Compound; Functional; Result
Ir(001) on ZnO(10−10) (wurtzite structure); r²SCAN+rVV10; film–substrate separation 2.05 Å
film of Ti5Si3(10-10) [P63/mcm] on GeTe(11-20) [R3m]; r²SCAN+rVV10; "shortest distance across the interface 2.37 Å; interface dipole potential -0.994 eV"